Calculated properties

At the HSE06 level, the (11-20) surface plane of CrRbSe<sub>2</sub> in P-3m1 (film thickness 7.6 Å) shows a magnetic moment per atom of 0.75 μB per atom.

According to GGA-PBEsol, Cs<sub>2</sub>GeBr<sub>3</sub>Cl<sub>2</sub>I in Cm has a harmonic mean of the directional hole effective masses of 0.745 mₑ, a shear modulus (VRH average) of 6.11 GPa, a modulus of elasticity (Hill average) of 15.48 GPa, a maximum phonon frequency at Γ (simulation cell) of 290.1 1/cm, an E<sub>mix</sub> (ref. Cs<sub>2</sub>GeCl<sub>5</sub>I and Cs<sub>2</sub>GeBr<sub>5</sub>I, both I4mm) of 2.476 meV/atom and a polycrystalline Poisson's ratio ν (Hill average) of 0.267.

At the r2SCAN+D3(BJ)+SOC level, BeCd4Te5 in Imm2 (remark: doubtful: it includes the strain energy of another functional's geometry) shows a heat of formation of -0.47 eV/atom.

At the HSE06 level, the (111) surface plane of MnCs<sub>2</sub>Br<sub>6</sub> in Fm-3m (film thickness 12.2 Å) shows a computed electronic band gap of 1.39 eV.

At the r²SCAN level, the (10-10) surface of TaCo in P63/mmc (8.6 Å film) shows a mean nearest-neighbour distance of 2.440 Å, an extent of the slab's atomic coordinates along the surface normal of 7.216 Å and a min. internuclear distance of 2.133 Å.

At the WC level, the (100) surface plane of La<sub>5</sub>NS<sub>4</sub> in I4/mmm (film thickness 8.1 Å) shows a computed electronic band gap of 0.00 eV.

At the MGGAC level, a 2D slab of WSTe in R3m (1-layer) (remark: doubtful) shows an electron effective mass m* of 0.48 mₑ.

At the HSE06 level, a substitutional gallium impurity at the cadmium site (Ga<sub>Cd</sub>) (site 2 of 2) in BiCd<sub>2</sub>AcO<sub>6</sub> in R3 (1-in-6 replacement) (remark: doubtful) shows a cell spin magnetic moment of 0.500 Bohr magnetons and a maximum local spin moment of 0.098 Bohr magnetons.

At the HSE06 level, a neutral Cu vacancy in HfIrCu4 in F-43m (24-atom cell, from the pure elements) (remark: doubtful: it includes the strain energy of another functional's geometry) shows an E<sub>f</sub> of 0.82 eV.

At the HSE06 level, a neutral selenium antisite on the sodium site (Se<sub>Na</sub>) in BaNa<sub>2</sub>SiSe<sub>4</sub> in I-42m (relative to the pure elements, supercell of 32 atoms) (remark: doubtful: it includes the strain energy of another functional's geometry) shows an E<sub>f</sub> of 4.03 eV.

At the GGA-PBEsol level, the (001) surface plane of In<sub>5</sub>ZnRh<sub>2</sub> in P4<sub>2</sub>/m (film thickness 3.6 Å) shows a computed electronic band gap of 0.00 eV.

At the r2SCAN+rVV10 level, a substitutional nickel impurity at the bismuth site (Ni<sub>Bi</sub>) (site 2 of 2) in beta-bismuth orthotantalate (dopant: Ni, 12.5%) shows a cell spin magnetic moment of 1 Bohr magnetons and a maximum local spin moment of 0.775 Bohr magnetons.

According to PET-OMat-S (machine-learned potential), ZnCu<sub>2</sub>SiSSe<sub>3</sub> in Cm has a lowest q = 0 optical phonon frequency ν<sub>opt</sub> (minus sign if imaginary) of 63.52 1/cm.

At the HSE06 level, K2NiF4-type Ca2SiO4 in I4/mmm shows a computed width of the largest electronic gap close to E<sub>F</sub> of 6.112 eV and a computed HOMO-LUMO energy gap ΔE<sub>HL</sub> of 6.112 eV.

At the r²SCAN level, a substitutional gold impurity at the palladium site (Au<sub>Pd</sub>) (next to 8 Ni and 4 Pd) in Ni<sub>4</sub>Pd<sub>3</sub>Pt in C2/m (1-in-12 replacement) (remark: doubtful: the cells may be in different spin or electronic states, so their differences needn't come from the stated change) shows a density of states within about 0.4 eV of the Fermi energy of 0.954 states/eV per atom and a spin polarisation near the Fermi level of -65.82 %.

According to GGA-PBEsol, the (10-10) surface of AcOH in R-3m (6.0 Å film) has an extent of the slab's atomic coordinates along the surface normal of 6.084 Å and a min. internuclear distance of 2.141 Å.